Calculated properties

The etch step (*Ge)(*GeH)(*Si)Si(OH) + H2O(g) + H2O(g) → (*Ge)(*GeH)Si(OH)2 + *SiH + H2O(g) (H2O breaking the Si-Si back bond, with a second H2O as the proton's relay) on Si0.5Ge0.5(100) fully covered by OH–Si–Ge–H dimers, with the adsorbates on alternating sides of the row (Si site with initial bond lengths Si–O 1.66 Å, Si–Si 2.36 Å, Si–Ge 2.40 and 2.47 Å, cleavage of the 2.36 Å bond, 1.22 nm² surface cell) was studied in HSE06-D3(BJ)//r2SCAN+rVV10 (remark: r2SCAN+rVV10 missed its lab check on barriers; one random arrangement of the alloy), where its E_act (adsorbed reactants → TS) equals 1.85 eV, its transition-state energy minus the sum of the isolated reactant energies equals 0.57 eV and its reverse barrier height measured from the adsorbed product state equals 1.46 eV.
acid hydrolysis of the Si–N bond in the SiBN cluster model Si(OH)3-NHBH2 by aqueous H3O⁺ (plus 3 explicit H2O, etchant conc. 1 M, proceeding associatively) was studied in B3LYP-D4/C-PCM (remark: this method missed its lab check; probably too high, as the hydronium must stay beside the bond; ωB97M-V's Si-N barriers are far below those from measured etch rates), where its Gibbs free energy at 25 °C of the upper point relative to the lower point (points taken from the ωB97M-V barrier) equals 92.1 kJ mol⁻¹.
Within transition-state theory on r2SCAN+rVV10, the reaction [C6H6N]* + Ru(dmbd)(CO)3 → [C6H6N]Ru(dmbd)(CO)2* + CO (Ru(dmbd)(CO)3 = tricarbonyl(2,3-dimethylbutadiene)ruthenium) at a full inhibitor layer of aniline (bound by aniline → C6H6N* + ½ H2; 1.9 per nm²) on bare Ru(0001) (1.57 nm² cell, gas at 10 Pa) (remark: not checked against measurements; from a constrained structure, not a true saddle; with estimated vibrations) is found to have a log10 of the pre-exponential factor for the reaction from the adsorbed state in s⁻¹ at 250 °C of 11.7 and a log10[k(250 °C)/s⁻¹] for the adsorbed precursor state reacting of 7.3.
Within r2SCAN, S solute atom at an N lattice site near the I1 SF on (0001) of hexagonal InN (P6_3mc) (net charge +1 e) is found to have a Bader charge of S at the site nearest the fault plane of -1.05 e, a nearest-neighbor distance of S on the site nearest the fault plane of 2.493 angstrom, a Bader charge on S in the bulk-like region far from the fault of -1.06 e and a distance between S and its closest neighboring atom, far from the fault of 2.491 angstrom.
O-site N with added H close to the a-HfO2/a-InGaZn4O7 interface (6.7 angstroms inside the InGaZn4O7 (amorphous) from interface 1) was studied in HSE06 (remark: one site in one model; a metastable level; the glass itself may hold the carrier; the passivant doesn't stay bonded at the defect; this method missed its lab check), where its defect level (+1/0) above E_V of a-InGaZn4O7 equals 0.82 eV.
Within B2GP-PLYP-D3(BJ)//ωB97X-D3(BJ), cleavage of the B(PH3)–H bond in gas-phase BH(PH3) (remark: not checked against measurements; a ground state's spin is unsure) is found to have a bond dissociation energy at 0 K of 3.92 eV.
Ru(GeCl3)2(CO)4 in solid form (P21 molecular crystal, primitive cell of 4 formula units) was studied in rev-vdW-DF2, where its mean Ru–C bond distance equals 1.963 angstrom, its mean Ru–Ge bond distance equals 2.539 angstrom, its shortest intermolecular Cl···Cl distance equals 3.39 angstrom, its nearest Cl–C distance between neighboring molecules equals 3.39 angstrom, its shortest intermolecular O···O distance equals 2.92 angstrom and its nearest Ru–Cl distance between neighboring molecules equals 4.13 angstrom.
the gas-phase dissociation SiH2(OtBu) → SiH2 + OtBu was studied in PBE0-D3(BJ)//ωB97X-D3(BJ) (remark: not checked against measurements), where its bond dissociation energy at 0 K equals 3.80 eV.